Calculated properties

near-interfacial H_i defect in the a-Al2O3/single-layer WSe2 heterostructure, depth 0.4 Å in 1L-WSe2 (from interface 2), 1 O neighbours at q = +1, 2 Al neighbours at q = -1; r2SCAN+rVV10 (remark: one site in one model; its depth differs with its charge; the same calculation in HSE06 missed its lab check); +1/-1 transition energy above the valence-band top of single-layer WSe2 1.01 eV
near-interfacial H_i defect in the a-HfO2/single-layer WSe2 heterostructure, depth of 4.0 Å in amorphous HfO2 from interface 1, 1 O neighbor(s) in charge state +1, 2 Hf neighbor(s) in charge state -1; HSE06+D3(BJ) (remark: one site in one model; this method missed its lab check); +1/-1 transition energy above the valence-band top of single-layer WSe2 1.15 eV; (+1/-1) thermodynamic charge transition level referenced to the conduction-band minimum of monolayer WSe2, positive downward 0.60 eV; thermodynamic transition level ε(+1/-1) relative to the valence band maximum of amorphous HfO2 3.50 eV; thermodynamic transition level (+1/-1), energy below the conduction band minimum of amorphous HfO2 2.05 eV